crystal, system, functional, remark, "log10 of the site-normalised net rate (s⁻¹) at 150 °C, parallel reactions not considered", "log10 of the site-normalised net rate (s⁻¹) at 250 °C, parallel reactions not considered", "log10 of the site-normalised net rate (s⁻¹) at 350 °C, parallel reactions not considered"
m-HfO2(-111) with surface hydroxyls present as bridging OH (2.3 nm⁻²) and terminal OH (2.3 nm⁻²), "reaction O-[C3H9Si]* + HfCl4 → O-HfCl3* + [C3H9Si]Cl at a full inhibitor layer of (dimethylamino)trimethylsilane (bound by SiMe3(NMe2) + H* → SiC3H9* + C2H7N; 3.1 per nm²), 1.31 nm² supercell, gas pressure 10 Pa", transition-state theory on optB88-vdW//r2SCAN+rVV10, not checked against measurements; a higher saddle may lie on the way; with estimated vibrations, -28.4, -23.2, -19.7
amorphous SiO2 with 4.1 OH per nm², "reaction O-H* + GaCl3 → O-GaCl2* + HCl at a full inhibitor layer of (dimethylamino)trimethylsilane (bound by SiMe3(NMe2) + H* → SiC3H9* + C2H7N; 2.8 per nm²), 1.45 nm² cell, gas at 10 Pa", transition-state theory on HSE06-D3(BJ)//r2SCAN+rVV10, not checked against measurements; includes a rearrangement of the surface; one patch of a glass that a learned potential made; the slab has a lower form; with estimated vibrations, -3.6, -3.1, -2.7